Computed values

Crystal, Symmetry, Functional, Result
MgAgGa, P-6m2, r2SCAN meta-GGA, field gradient Vzz (Mg) -0.10 ×10²¹ V/m²; field gradient's asymmetry (Mg) 0.00; quadrupole coupling size (Mg) 0.499 MHz; highest NQR line (Mg) 0.150 MHz; field gradient Vzz (Ag) 7.21 ×10²¹ V/m²; field gradient's asymmetry (Ag) 0.00
KCoCdH6, P312, r2SCAN meta-GGA, volume 12.0 Å³/atom
Ta5Ru6Ga, Immm, r2SCAN meta-GGA, colour CIELAB (L*) 79; colour CIELAB (a*) 0.00; colour CIELAB (b*) 1; colour CIELAB (C*) 1
TaPd8Au2, C2/m, r2SCAN meta-GGA, elastic constant (C46) -3.5 GPa
C16H16ClNO3, P21, HSE06 hybrid DFT, theoretical band gap 3.36 eV
LaPtCuGa5, Imm2, r2SCAN meta-GGA, colour CIELAB (L*) 83; colour CIELAB (a*) 0.00; colour CIELAB (b*) 1; colour CIELAB (C*) 1
BaFeRhO6, P312, r2SCAN+U, bulk over shear modulus 2.48; longitudinal sound speed 5.39 km/s; transverse sound speed 2.76 km/s; mean sound speed 3.09 km/s; Debye temperature 380 K; minimum lattice thermal conductivity 1.0 W/(m K)
C12H20Cl2PdS2, P-1, r2SCAN+rVV10, electron effective mass 2.80 m_e